Calculated properties

Task: estimate the r2SCAN+U+rVV10 and HSE06 result for triclinic NiTa2F12 (P-1, No. 2).
Answer: total (electronic + ionic) dielectric constant 5.3

Task: estimate the r2SCAN+SOC result for negative charge carriers (e⁻) in half-Heusler NbRuSb (F-43m, No. 216) (remark: The undoped crystal's own electrons and holes change the coefficient by 10 μV/K or more up to 10¹⁸ per cm³ at 600 K and up to 10¹⁹ at 900 K, and the second set's often at heavier doping and lower temperature too. Those values hang on the gap, and on giving electrons and holes the same relaxation time. HSE06 gives these bands a gap of 1.00 eV).
Answer: largest ratio of power factor to scattering time at 600 K with a thermopower of at least 100 μV/K in magnitude 20 ×10¹⁰ W/(m K² s)

Task: estimate the HSE06+SOC result for hole-type charge carriers in monoclinic Li5AlS4 (P21/m, No. 11).
Answer: thermoelectric power (TEP) at 300 K with doping of 1e+18 per cubic centimetre 547 μV K⁻¹, thermoelectric power (TEP) at 300 K with doping of 1e+19 per cubic centimetre 349 μV K⁻¹, thermoelectric power (TEP) at 300 K with doping of 1e+20 per cubic centimetre 162 μV K⁻¹ and thermoelectric power (TEP) at 300 K with doping of 1e+21 per cubic centimetre 45 μV K⁻¹

Task: estimate the r2SCAN+rVV10 result for monoclinic FeSb2Se4 (C2/m, No. 12).
Answer: average Fe vibrational frequency ω_av 136 cm^-1, average Sb vibrational frequency ω_av 101 cm^-1 and average Se vibrational frequency ω_av 128 cm^-1